Simulation summary

bare W(110), reaction C11H26NSi* + H2 → C11H27NSi + H* at a full inhibitor layer of (dimethylamino)dimethyl(octyl)silane (bound by SiMe2(nOct)(NMe2) → SiC11H26N* + CH3*; 1.3 per nm²), 1.48 nm² cell; RPBE//r2SCAN+rVV10 (remark: r2SCAN+rVV10 missed its lab check on layers' densities and losses; the reference surface relaxed to a lower form); reaction energy with the products still adsorbed, referenced to the separated reactants 0.18 eV; ΔE$_{rxn}$ (separated reactants → separated products) -1.30 eV; energy required to desorb the gaseous product -1.48 eV
bare Ru(0001), reaction C5H7N2* + H2O → IMe + OH* at a full inhibitor layer of 1,3-dimethylimidazol-2-ylidene (bound by IMe → C5H7N2* + ½ H2; 3.8 per nm²), 1.57 nm² cell, gas at 10 Pa; transition-state theory on rev-vdW-DF2//r2SCAN+rVV10 (remark: r2SCAN+rVV10 missed its lab check on layers' densities and losses; may be too slow, as its settled product isn't used; with estimated vibrations); log10 of the rate constant from the adsorbed state in s⁻¹ at 250 °C -0.3
HfO$_2$($\bar{1}$11) (monoclinic, hydroxylated, terminal OH 2.3/nm², bridging OH 2.3/nm²), reaction Hf(NEtMe)4 → Hf(NEtMe)3* + NEtMe* (with further changes of bonds; Hf(NEtMe)4 = tetrakis(ethylmethylamido)hafnium), in-plane cell area 1.31 nm²; HSE06-D3(BJ)//r2SCAN+rVV10 (remark: not checked against measurements; other bonds change too); ΔE, separated reactants → adsorbed products, annealed surface -3.55 eV
dried amorphous SiO$_2$ with 1.4 × 10¹⁴ free OH/cm² and strained, exposed surface Si, reaction Ru(tmm)(CO)3 → Ru(tmm)(CO)2* + CO (Ru(tmm)(CO)3 = tricarbonyl(trimethylenemethane)ruthenium) at a full inhibitor layer of butanethiol (bound by BuSH → C4H9S* + H*; 0.7 per nm²), in-plane cell area 1.45 nm²; optB88-vdW//r2SCAN+rVV10 (remark: not checked against measurements; one patch of a glass that a learned potential made; the slab has a lower form); reaction energy with the products still adsorbed, referenced to the separated reactants 0.62 eV; ΔE$_{rxn}$ (separated reactants → separated products) 0.90 eV